We ran scalar-relativistic r2SCAN on a two-atom system of uncharged Al and Zn in free space (positive sign corresponds to δ+ on Zn, lowest electronic state obtained) and found that its dipole moment function μ(R) at R = 1.8 Å is 0.57 D, its dipole moment function μ(R) at R = 2 Å is 0.60 D, its dipole moment function μ(R) at R = 2.2 Å is 0.58 D and its dipole moment function μ(R) at R = 2.4 Å is 0.54 D.

We ran r2SCAN+rVV10 on the 180-degree domain wall lying in (010) in ferroelectric Pca21 HfO2 (Pbca-like wall (tetragonal pattern reversed, polar layers in register), +1% biaxial strain across the polar axis) (remark: not checked against measurements) and found that its σDW is -16.9 mJ/m², its collective domain-wall motion barrier (one step, O crossing the cation plane) is 248.1 mJ/m², its change in polarization across the wall, with oxygen crossing the cation plane is 138.1 μC/cm² and its expansion perpendicular to the domain wall is -3 pm.

We ran HSE06-D3(BJ)//r2SCAN+rVV10 on a neutral N atom on Si's site in H-terminated Si(001)-(2×1) (cell area 2.36 nm²) (remark: r2SCAN+rVV10 missed its lab check; includes a rearrangement of the surface) and found that its segregation energy from the ninth atomic layer to the third atomic layer (between the dimer rows) (negative if favourable) is 0.30 eV, its segregation energy from the ninth atomic layer to the third atomic layer (under a dimer row) (negative if favourable) is -0.57 eV, its segregation energy from the ninth atomic layer to the fourth atomic layer (between the dimer rows) (negative if favourable) is 0.22 eV, its segregation energy from the ninth atomic layer to the fourth atomic layer (under a dimer row) (negative if favourable) is -0.27 eV and its segregation energy from the ninth atomic layer to the sixth atomic layer (negative if favourable) is 0.01 eV.

When the reaction CH2CHCHCH2* → CH2CHCCH2* + H* on Ir(211) is calculated with optB88-vdW//rev-vdW-DF2 (remark: not checked against measurements), the reaction energy relative to isolated adsorbed species, without coadsorbate interactions is 0.28 eV.

We ran ωB97M-V//r2SCAN+rVV10 on the reaction AlCl3(g) + NH2* → NH(AlCl2)* + HCl(g) (exchange with a surface group; the two bonds swap partners) at a surface Ga atom on otherwise adsorbate-free GaN(10-10) surface (neighbouring N atom carrying H, lateral cell area 1.32 nm²) (remark: not checked against measurements) and found that its adsorption energy before reaction (negative if bound) is -3.14 eV and its reaction energy with both reactants and products at infinite separation is -1.43 eV.

When a surface Mo atom (bonded to 2 O and 10 Mo, and to Mo of the adsorbate; 1.1 Å below the adsorbate-free surface's top heavy atom) beside reacted Mo(C6H6)2 (split into C6H6Mo (on Mo and O) and C6H6 (with no bond to the surface)) on Mo(110) surface with a 1/2 ML (2×1) oxygen overlayer in threefold sites (adsorption density 0.89 nm⁻²) is calculated with r2SCAN on r2SCAN+rVV10 geometries (remark: other products may be lower), the Bader effective charge of molybdenum in the ground state is 0.47 e and the Bader charge on Mo in the core-hole state, including the charge of the hole is 0.01 e.

We ran ωB97M-V without VV10//ωB97X-D3(BJ) on gaseous NMe (name: methylnitrogen) (remark: not checked against measurements) and found that its static electronic polarizability (αxx + αyy + αzz)/3 is 3.32 Å^3.

We ran hybrid DFT (HSE06) on P_Ga in GaP (ground-state configuration in each charge state) (remark: not checked against measurements) and found that its algebraically smallest eigenvalue of Pij, the elastic dipole tensor, in the 0 charge state (positive if the crystal expands) is -4.0 eV, its intermediate eigenvalue of the elastic dipole tensor in charge state 0 (positive for lattice expansion) is -4.0 eV and its largest eigenvalue of the defect force-dipole tensor at charge 0 (positive when the defect expands the lattice) is 5.3 eV.

When the reaction NH2N* → NH2* + N* on Rh(111) is calculated with harmonic transition-state theory on r2SCAN+rVV10//rev-vdW-DF2 (remark: the same calculation in rev-vdW-DF2 missed its lab check on barriers; the slab's lower magnetic state isn't used), the log10 of the forward rate constant in s⁻¹ at 200 °C is 4.5, the log10 of the forward rate constant in s⁻¹ at 300 °C is 5.9, the log10 of the forward rate constant in s⁻¹ at 400 °C is 7.0 and the base-10 logarithm of the per-site reverse rate constant in s⁻¹ at 300 °C and unit coverages is -4.7.

We ran rev-vdW-DF2 on Si-terminated TiSi(210) (lattice constants b < c < a) with adsorbed TiCl2 and found that its shortest adsorbate-to-substrate Ti–Si bond distance is 2.42 angstrom, its minimum Ti-Ti bond length between adsorbate and surface is 2.86 angstrom, its shortest adsorbate-to-substrate Cl–Ti bond distance is 2.53 angstrom and its longest Ti-Cl bond length in the adsorbate is 2.32 angstrom.

We ran r2SCAN+rVV10 on initially clean amorphous Al2O3 with 9.9 O atoms per nm² each replaced by 2 F (1.11 nm² supercell) (remark: a rebuilt layer, which a real surface needn't reach; from a provisional projection; one patch of a glass that a learned potential made; the slab may be too thin) and found that its average ICOHP of uncleaved aluminum–oxygen back bonds before the surface is modified (raised surface Al with 4 added F attached) is -6.14 eV and its mean post-modification ICOHP of the unbroken back bonds to oxygen for a lifted surface aluminum atom bonded to 4 of the added fluorine atoms is -5.73 eV.

We ran rev-vdW-DF2 on solid Sn(C4H9)2(C4H6S2) (C4H9 has SMILES [CH2-]CCC, C4H6S2 has SMILES CC([S-])=C(C)[S-]) (P-1 phase, molecular solid, 4 formula units in each primitive cell) (remark: this method missed its lab check on differences between like compounds; this functional's sublimation energies depend on the pseudopotentials) and found that its electronic energy change on sublimation (no vibrational terms) is 137.1 kJ/mol, its estimated sublimation enthalpy ΔH_sub at 298 K (static ΔE_sub − 2RT) is 132.1 kJ/mol, its E_coh (relative to isolated molecules at the in-crystal geometry) is 165.9 kJ/mol and its energy change on relaxing an isolated molecule from its crystal geometry is -28.8 kJ/mol.

When Zn_Al in CuAu-ordered Ga0.5Al0.5As (#115) (ordered alloy) is calculated with DD-RSH-CAM (remark: this method missed its lab check), the most positive stable charge is 0.00 e and the lower limit of the stable charge states is -1 e.

We ran r2SCAN+rVV10//rev-vdW-DF2 on an adlayer of WCp on Si-terminated tetragonal WSi2(112) (supercell area of 1.24 nm²) (remark: not checked against measurements; at best metastable in rev-vdW-DF2; a forced packing, past saturation) and found that its average formation energy per adsorbate at a coverage of 4.8 nm⁻², relative to bulk W and gas-phase CH4 and H2 is 6.14 eV.

When baddeleyite-type (P21/c) ZrO2 with Si substituting 3.12% of the cations and uncompensated vacancies on 3.12% of the O sites (cell and ions relaxed to zero stress, single Zr31SiO62 SQS cell) is calculated with r2SCAN+rVV10, the mean Z* of Si is 3.36 e, the mean Z* of Zr is 5.26 e and the mean Z* of O is -2.68 e.

When interstitial N in V (Im-3m) (under 1 bar of N2, if no compound forms) is calculated with r2SCAN+rVV10 on rescaled r2SCAN geometries (remark: the same calculation in r2SCAN missed its lab check on heats of solution; run without spin, though r2SCAN would give the crystal moments; beyond the dilute limit, so only a formal value), the common logarithm of the equilibrium N-to-host atom ratio in solid solution at 100 °C is 41.8, the common logarithm of the equilibrium N-to-host atom ratio in solid solution at 400 °C is 21.3 and the common logarithm of the equilibrium N-to-host atom ratio in solid solution at 800 °C is 11.9.

We ran PBEsol on r2SCAN geometries on the two-layer Shockley-type stacking fault with the Zhdanov sequence (6,2) on (0001) in SiC (#186) (n-type 4H, Zhdanov symbol counted toward the Si-face, n = 2×10²⁰ cm⁻³ free carriers) (remark: not checked against measurements) and found that its planar fault energy is -49.3 mJ/m².

We ran B2GP-PLYP-D3(BJ)//ωB97X-D3(BJ) on the gas-phase dissociative electron attachment e⁻ + GeH2(py) → GeH2⁻ + pyridine (py: pyridine) (remark: not checked against measurements) and found that its 0 K thermochemical threshold energy is 0.09 eV.

We ran DFT (PBEsol) on (La, V) co-doped rutile TiO2 with 1 La and 1 V on Ti sites in 8 formula units (most stable configuration found, fully relaxed cell, P1 symmetry, parent rutile axes a ≤ b, monodomain response at 0 K and fixed strain) (remark: the same calculation in r2SCAN+rVV10 missed its lab check; the rutile cell is partly reconstructed; the cell is polar, so this may be a frozen ferroelectric's response; undoped rutile TiO2 comes out much too soft) and found that its lowest principal static dielectric constant is 17.2, its middle eigenvalue of the static dielectric tensor is 38.5 and its largest principal component of the total (electronic + ionic) static dielectric tensor is 49.5.

We ran r2SCAN with HSE06 band edges on C_i in tetragonal PbTiO3 (remark: a lower state may be missing; the host's gap is unsure) and found that its (+4/+2) charge transition level above the VBM is 2.01 eV, its (+4/+2) charge transition level below the CBM is 1.04 eV, its (+2/0) charge transition level above the VBM is 2.04 eV, its (+2/0) charge transition level below the CBM is 1.02 eV, its (0/−1) charge transition level above the VBM is 2.14 eV and its (0/−1) charge transition level below the CBM is 0.91 eV.

We ran B2GP-PLYP-D3(BJ)//ωB97X-D3(BJ) on the gas-phase ion-pair formation e⁻ + W(C6H6)(CO)3 → W(C6H6)(CO)2⁻ + CO⁺ + e⁻ (remark: not checked against measurements) and found that its 0 K thermochemical threshold energy is 15.33 eV.

We ran DFT (r2SCAN) on an In atom (bonded to 6 O; 2.80 Å from the defect) at interstitial H (charge +1; as a hydroxyl; nearest metals Zn at 2.3 Å, In at 2.6 Å, In at 2.8 Å, Ga at 2.8 Å and Zn at 3.3 Å) in a-InGaZnO (In:Ga:Zn = 1:1:2) (remark: not checked against measurements; a learned potential made the glass; without the cell's charged background, about 0.2 eV higher per unit of positive charge; with the core hole its sign may differ) and found that its In 1s XPS binding energy shift (initial-state approximation) referenced to the mean of all In sites in the defect-free film is 0.06 eV and its change in the atom's initial-state In 1s binding energy on introducing the defect is 0.34 eV.

We ran rev-vdW-DF2 on ScI2 on Al/Sc-terminated Al3Sc(111) and found that its sum of net atomic Bader charges over the adsorbate is 0.05 e, its adsorbate-induced work function change, one adsorbate per 1.16 nm² is -0.02 eV and its highest unscaled harmonic adsorbate frequency ω_max is 229 cm^-1.

We ran optB88-vdW//rev-vdW-DF2 on CH3N(CH2)CH3* dissociation to CH3N(CH)CH3* + H* at the (111) surface of copper (remark: not checked against measurements) and found that its reaction energy relative to isolated adsorbed species, without coadsorbate interactions is 0.61 eV.

When a Ga atom (bonded to 4 O; 2.45 Å from the defect) at interstitial H (charge -1; as a hydroxyl; nearest metals Zn at 2.3 Å, Ga at 2.5 Å, In at 2.5 Å, Zn at 2.7 Å and Ga at 2.8 Å) in amorphous In-Ga-Zn oxide (In:Ga:Zn = 4:1:1) is calculated with LAK on r2SCAN geometries (remark: such values missed their lab check; a learned potential made the glass; it may ionize in a larger cell; metals trap two of the electrons, and in HSE06 such forms are almost never as stable as charge +1; the sign means little, as η is near 1), the C_Q(⁷¹Ga) is -14.1 MHz.

We ran harmonic transition-state theory on optB88-vdW//rev-vdW-DF2 on CCCC(ads) → CCC(ads) + C(ads) on Al-terminated Al3Ta(110) (remark: the same calculation in rev-vdW-DF2 missed its lab check on barriers) and found that its log10 of the forward rate constant in s⁻¹ at 200 °C is -2.2, its log10 of the forward rate constant in s⁻¹ at 300 °C is 0.6, its log10 of the forward rate constant in s⁻¹ at 400 °C is 2.6 and its base-10 logarithm of the per-site reverse rate constant in s⁻¹ at 300 °C and unit coverages is -4.9.

When the ligand transfer F* + BCl3 → Cl* + BFCl2, which hands Cl to a top Ga atom (originally bonded to 5 F) on five-coordinate site of GaF3(01-12) (2.01 nm² supercell) is calculated with rev-vdW-DF2//r2SCAN+rVV10 (remark: r2SCAN+rVV10 missed its lab check on barriers; a lower path may exist; the ligand ends on another atom; the saddle may be that of another motion), the effective barrier including desorption, defined as the largest rise from any state to a later state is 0.13 eV.

We ran PBE0-D3(BJ)/SMD//B3LYP-D4 on the aqueous cleavage of the Si-Si bond of Si(AsH2)(SiH3)(OH)-SiH3 (a cluster model of silicon with arsenic) by water (3 further explicit waters, in pure water, direct path with no adduct) (remark: this method missed its lab check; in ωB97M-V/SMD it lies below a neighboring minimum, so is no barrier from that side) and found that its TS2 free energy vs. free reactants (3 H transfers, 25 °C) is 86.3 kJ/mol.

When the Holt IDB on the (10-10) plane of InAs (#186) (sheared in-plane away from the ideal structure, repeat length 30 Å) is calculated with TASK on r2SCAN geometries (remark: not checked against measurements), the theoretical energy gap Eg of the pristine crystal (no fault) is 0.740 eV.

We ran r2SCAN+rVV10 on polar orthorhombic Hf0.5Zr0.5O2 (space group 29) with cation-site Ba at 3.12% and compensating O vacancies on 1.56% of the O sublattice ((001) film, biaxial strain ε = +3%, one quasi-random cation arrangement in a Zr16Hf15BaO63 cell) and found that its ρ is 7.754 g/cm3 and its effective polar phonon frequency ω_eff is 262 cm^-1.

We ran PBEsol + Boltzmann transport with a constant mean free path on shandite (Ni3Pb2S2) (crystal structure from r2SCAN) (remark: the same calculation in r2SCAN missed its lab check) and found that its effective carrier density derived from the magnitude of the averaged Hall coefficient at 295 K is 1.38 ×10²² cm⁻³ and its μH(295 K) per nm of mean free path is 1.17 cm²/Vs.

We ran rev-vdW-DF2 on the reaction SiH3SiH2SiH2* → SiH3SiH2* + SiH2* on Ru/Si-terminated CsCl-type RuSi(110) (remark: the barrier may be too low, as DFT didn't follow the whole path) and found that its length of the breaking Si-Si bond at the TS is 3.94 angstrom, its modulus of the imaginary harmonic frequency of the transition structure on a rigid slab is 56 cm^-1, its Bader charge on the adsorbate in the transition state (net) is 0.64 e and its zero-point vibrational energy correction to the forward reaction barrier is -0.04 eV.